(110) tetragonal TiRu2Pt2Al3 surface in #99, 4.4 Å film | DFT (PBEsol) | surface energy: 2.0 J/m²
(110) cubic TaMn2Si surface in #225, 8.2 Å film | hybrid DFT (HSE06) (remark: doubtful: it includes the strain energy of another functional's geometry) | surface energy: 1.4 J/m²
(010) orthorhombic Hf6VZn5 surface in #65, 20.8 Å film | DFT (PBEsol) | surface energy: 1.8 J/m²
(110) monoclinic Mg3Y4Ru2 surface in #10, 6.8 Å film | AM05 (remark: doubtful: it includes the strain energy of another functional's geometry) | surface energy: 1.3 J/m²
Ba2Se3 in P-1, (010) surface, 9.8 Å film | PET-OMat-S+D3(BJ) (machine-learned potential) | surface energy: 0.6 J/m²
(100) tetragonal YMnFeSi2 surface in #119, 3.8 Å film | DFT (r2SCAN) (remark: doubtful: it includes the strain energy of another functional's geometry) | surface energy: 1.9 J/m²
(110) half-Heusler TaIrGe surface, 12.6 Å film | WC (remark: doubtful: it includes the strain energy of another functional's geometry) | surface energy: 2.6 J/m²
(11-20) rhombohedral Cd2Zn3S3Se2 surface in #160, 4.0 Å film | hybrid DFT (HSE06) | surface energy: 0.3 J/m²
Ti3W4 in Fmm2, (010) surface, 11.3 Å film | EAM (force field) | surface energy: 2.0 J/m²
(110) monoclinic Y3Sc7 surface in #12, 9.0 Å film | r2SCAN+D3(BJ)-ATM (remark: doubtful: it includes the strain energy of another functional's geometry) | surface energy: 1.3 J/m²
BeH2 in I-42d, (110) surface, 8.3 Å film | DFT (PBEsol) | surface energy: 1.0 J/m²
(110) cubic HgTl surface in #221, 8.0 Å film | HSE03+SOC (remark: doubtful: it includes the strain energy of another functional's geometry) | surface energy: 0.2 J/m²